Crystal; Symmetry; Theory; Result
monoclinic CrZnAs2O7; No. 14; r2SCAN+U shifted to the HSE06 gap; "refractive index n for 589 nm light polarised nearly normal to the b–c plane 1.86; n at 589 nm along the indicatrix axis 6° from the crystallographic c axis 1.87; nb(589 nm) 1.90"
orthorhombic BeZnSe2; No. 31; r2SCAN shifted to the HSE06 gap; "refractive index at 589 nm for light polarized along a 2.49; nb(589 nm) 2.53; refractive index along the c axis at 589 nm 2.51"
monoclinic Rb2SiSe4; No. 12; r2SCAN+rVV10 shifted to the HSE06 gap; "nb(589 nm) 2.11; n at 589 nm along the indicatrix axis 11° from the crystallographic c axis 2.12; refractive index at 589 nm in a direction 21° from the a axis 2.59"
monoclinic NbOI2Br; No. 5; r2SCAN+rVV10 shifted to the HSE06 gap; "nb(589 nm) 2.96; n at 589 nm along the indicatrix axis 48° from the crystallographic c axis 3.20; refractive index at 589 nm in a direction 19° from the a axis 3.75"